8-formula-unit SrTiO₃ perovskite supercell with 4 Ba substituted for Sr, one quasi-random cell, (001) film at -2% biaxial strain, space group P42mc by r²SCAN+rVV10 (remark: not checked against measurements; for one orientation of the dopants) -> average Sr bond length 2.735 angstrom, shortest Sr–X bond (X = any bonded atom) 2.645 angstrom, ECoN(Sr) 11.3, largest strontium shift from the ideal position 0.18 angstrom, average Ba bond length 2.804 angstrom, shortest Ba–X bond (X = any bonded atom) 2.732 angstrom
perovskite-phase SrHfO₃, Pnma phase, (001) film biaxially strained by +1% by r²SCAN+rVV10 (remark: not checked against measurements) -> average Sr bond length 2.707 angstrom, shortest Sr–X bond (X = any bonded atom) 2.529 angstrom, ECoN(Sr) 8.3, largest strontium shift from the ideal position 0.14 angstrom, average Hf bond length 2.085 angstrom, shortest Hf–X bond (X = any bonded atom) 2.069 angstrom
perovskite SrTiO₃:Ga,Nb (1 Ga_Ti + 1 Nb_Ti per 8 f.u.), most stable of the configurations tested, unstressed, P1 space group by r²SCAN+rVV10 (remark: not checked against measurements) -> average Sr bond length 2.734 angstrom, shortest Sr–X bond (X = any bonded atom) 2.618 angstrom, ECoN(Sr) 11.3, largest strontium shift from the ideal position 0.09 angstrom, average Ti bond length 1.951 angstrom, shortest Ti–X bond (X = any bonded atom) 1.882 angstrom
perovskite-phase SrSnO₃, Pnma phase, (111) film biaxially strained by 0% by r²SCAN+rVV10 (remark: not checked against measurements) -> average Sr bond length 2.672 angstrom, shortest Sr–X bond (X = any bonded atom) 2.509 angstrom, ECoN(Sr) 8.4, largest strontium shift from the ideal position 0.16 angstrom, average Sn bond length 2.057 angstrom, shortest Sn–X bond (X = any bonded atom) 2.056 angstrom
perovskite-phase SrZrO₃, Pnma phase, (111) film biaxially strained by 0% by r²SCAN+rVV10 (remark: not checked against measurements) -> average Sr bond length 2.674 angstrom, shortest Sr–X bond (X = any bonded atom) 2.513 angstrom, ECoN(Sr) 7.8, largest strontium shift from the ideal position 0.18 angstrom, average Zr bond length 2.098 angstrom, shortest Zr–X bond (X = any bonded atom) 2.095 angstrom
perovskite SrTiO3 with 1 Mg for Ti and 1 O vacancy in 4 formula units, lowest arrangement found, stress-free, space group Pm by r²SCAN+rVV10 (remark: not checked against measurements) -> average Sr bond length 2.709 angstrom, shortest Sr–X bond (X = any bonded atom) 2.459 angstrom, ECoN(Sr) 9.9, largest strontium shift from the ideal position 0.18 angstrom, average Ti bond length 1.926 angstrom, shortest Ti–X bond (X = any bonded atom) 1.750 angstrom
perovskite SrTiO₃:Mg,Nb (1 Mg_Ti + 2 Nb_Ti per 8 f.u.), most stable of the configurations tested, unstressed, P1 space group by r²SCAN+rVV10 (remark: not checked against measurements; its symmetry isn't settled) -> average Sr bond length 2.737 angstrom, shortest Sr–X bond (X = any bonded atom) 2.569 angstrom, ECoN(Sr) 11.0, largest strontium shift from the ideal position 0.10 angstrom, average Mg bond length 2.047 angstrom, shortest Mg–X bond (X = any bonded atom) 2.035 angstrom
perovskite SrTiO₃:In,Ta (1 In_Ti + 1 Ta_Ti per 4 f.u.), most stable of the configurations tested, unstressed, P1 space group by r²SCAN+rVV10 (remark: not checked against measurements) -> average Sr bond length 2.722 angstrom, shortest Sr–X bond (X = any bonded atom) 2.509 angstrom, ECoN(Sr) 10.0, largest strontium shift from the ideal position 0.13 angstrom, average Ti bond length 1.950 angstrom, shortest Ti–X bond (X = any bonded atom) 1.878 angstrom
8-formula-unit SrTiO₃ perovskite supercell with 6 Zr substituted for Ti, single stress-free SQS cell, P21 by r²SCAN+rVV10 (remark: not checked against measurements) -> average Sr bond length 2.698 angstrom, shortest Sr–X bond (X = any bonded atom) 2.481 angstrom, ECoN(Sr) 8.6, largest strontium shift from the ideal position 0.19 angstrom, average Zr bond length 2.087 angstrom, shortest Zr–X bond (X = any bonded atom) 2.068 angstrom
4-formula-unit SrTiO₃ perovskite supercell with 1 Zr substituted for Ti, (001) layer biaxially strained by +3%, P1 space group by r²SCAN+rVV10 (remark: not checked against measurements; for one orientation of the dopants; its symmetry isn't settled) -> average Sr bond length 2.754 angstrom, shortest Sr–X bond (X = any bonded atom) 2.578 angstrom, ECoN(Sr) 10.2, largest strontium shift from the ideal position 0.18 angstrom, average Zr bond length 2.077 angstrom, shortest Zr–X bond (X = any bonded atom) 2.047 angstrom
SrTiO₃-based perovskite alloy with 1 La on the Sr sublattice and 1 Al on the Ti sublattice per 4 formula units, lowest arrangement found, (110) film at -2% biaxial strain, space group Pm by r²SCAN+rVV10 (remark: not checked against measurements; for one orientation of the dopants; its symmetry isn't settled) -> average Sr bond length 2.685 angstrom, shortest Sr–X bond (X = any bonded atom) 2.544 angstrom, ECoN(Sr) 11.2, largest strontium shift from the ideal position 0.07 angstrom, average La bond length 2.641 angstrom, shortest La–X bond (X = any bonded atom) 2.493 angstrom
ilmenite-structured SrGeO₃, space group R-3, zero stress by r²SCAN+rVV10 (remark: not checked against measurements; the ilmenite-type cell's phonons weren't tested) -> average Sr bond length 2.467 angstrom, ECoN(Sr) 5.5, average Ge bond length 1.928 angstrom, ECoN(Ge) 6
perovskite SrTiO3 with 1 Ca for Sr in 8 formula units, stress-free, space group P1 by r²SCAN+rVV10 (remark: not checked against measurements) -> average Sr bond length 2.718 angstrom, shortest Sr–X bond (X = any bonded atom) 2.563 angstrom, ECoN(Sr) 11.1, largest strontium shift from the ideal position 0.06 angstrom, average Ca bond length 2.660 angstrom, shortest Ca–X bond (X = any bonded atom) 2.470 angstrom
8-formula-unit SrTiO₃ perovskite supercell with 4 Ba substituted for Sr, one quasi-random cell, (001) film clamped to the lattice of SrVO3, space group P42mc by r²SCAN+rVV10 (remark: not checked against measurements; for one orientation of the dopants) -> average Sr bond length 2.691 angstrom, shortest Sr–X bond (X = any bonded atom) 2.580 angstrom, ECoN(Sr) 10.2, largest strontium shift from the ideal position 0.30 angstrom, average Ba bond length 2.802 angstrom, shortest Ba–X bond (X = any bonded atom) 2.719 angstrom
perovskite SrTiO₃:Mg,W (1 Mg_Ti + 1 W_Ti per 4 f.u.), energetically most favorable arrangement found, stress-free cell (P-1) by r²SCAN+rVV10 (remark: not checked against measurements; its symmetry isn't settled) -> average Sr bond length 2.737 angstrom, shortest Sr–X bond (X = any bonded atom) 2.608 angstrom, ECoN(Sr) 11.1, largest strontium shift from the ideal position 0.05 angstrom, average Ti bond length 1.951 angstrom, shortest Ti–X bond (X = any bonded atom) 1.899 angstrom
8-formula-unit SrTiO₃ perovskite supercell with 4 Ca substituted for Sr, one quasi-random cell, (001) film clamped to the lattice of LaNiO3, space group Pm by r²SCAN+rVV10 (remark: not checked against measurements; for one orientation of the dopants) -> average Sr bond length 2.652 angstrom, shortest Sr–X bond (X = any bonded atom) 2.452 angstrom, ECoN(Sr) 10.1, largest strontium shift from the ideal position 0.13 angstrom, average Ca bond length 2.513 angstrom, shortest Ca–X bond (X = any bonded atom) 2.302 angstrom
perovskite SrTiO₃:Y,Nb (1 Y_Ti + 1 Nb_Ti per 4 f.u.), most stable of the configurations tested, unstressed, P1 space group by r²SCAN+rVV10 (remark: not checked against measurements) -> average Sr bond length 2.703 angstrom, shortest Sr–X bond (X = any bonded atom) 2.495 angstrom, ECoN(Sr) 9.1, largest strontium shift from the ideal position 0.23 angstrom, average Ti bond length 1.934 angstrom, shortest Ti–X bond (X = any bonded atom) 1.862 angstrom
perovskite SrTiO3 with 1 Zn for Ti and 1 O vacancy in 4 formula units, lowest arrangement found, stress-free, space group Cm by r²SCAN+rVV10 (remark: not checked against measurements; its symmetry isn't settled) -> average Sr bond length 2.702 angstrom, shortest Sr–X bond (X = any bonded atom) 2.467 angstrom, ECoN(Sr) 9.7, largest strontium shift from the ideal position 0.16 angstrom, average Ti bond length 1.925 angstrom, shortest Ti–X bond (X = any bonded atom) 1.757 angstrom
Ruddlesden-Popper Sr₂TiO₄ with 1 Ti replaced by Sn per 4 formula units, space group P4/m, zero stress by r²SCAN+rVV10 (remark: not checked against measurements) -> average Sr bond length 2.673 angstrom, shortest Sr–X bond (X = any bonded atom) 2.425 angstrom, ECoN(Sr) 8.5, largest strontium shift from the ideal position 0.07 angstrom, average Sn bond length 2.025 angstrom, shortest Sn–X bond (X = any bonded atom) 2.007 angstrom
perovskite-phase SrTiO₃, (001) epi layer, fully strained to SrRuO₃, sp. gr. C1c1 by r²SCAN+rVV10 (remark: not checked against measurements; its symmetry isn't settled) -> average Sr bond length 2.745 angstrom, shortest Sr–X bond (X = any bonded atom) 2.630 angstrom, ECoN(Sr) 11.6, largest strontium shift from the ideal position 0.06 angstrom, average Ti bond length 1.949 angstrom, shortest Ti–X bond (X = any bonded atom) 1.905 angstrom